Calculated properties

At the r²SCAN+U level, Ba4CaU3O12 in C2/m shows an energy above the ground-state hull of 0.0 meV per atom and a calculated density of 7.35 g/cm^3. At the r²SCAN+rVV10 level, Ba(SCN)Cl·H2O in Pnma shows an energy above the ground-state hull of 105 meV per atom, a cohesive energy of 4.57 eV/atom and a calculated density of 3.00 g/cm^3.